Calculated properties

We ran GLLB-SC on monoclinic GeSi₂O₆ (C2, monoclinic) (remark: doubtful) and found that its directional harmonic mean hole mass ⟨1/mh*⟩⁻¹ is 4.192 m0.
When Ta2O5 (Pmmn) (+1% biaxial strain in the (100) plane) is calculated with DFT-PBEsol (remark: doubtful), the directional harmonic mean hole mass ⟨1/mh*⟩⁻¹ is 2.291 m0.
When orthorhombic SnO (stannous oxide) (Pmn2₁, orthorhombic) (under uniaxial strain of +2% in the [001] direction) is calculated with rSCAN, the directional harmonic mean hole mass ⟨1/mh*⟩⁻¹ is 0.850 m0.
When monoclinic Sn₂ZrGeS₄Se₄ (C2, monoclinic) is calculated with DFT-PBEsol, the directional harmonic mean hole mass ⟨1/mh*⟩⁻¹ is 0.929 m0.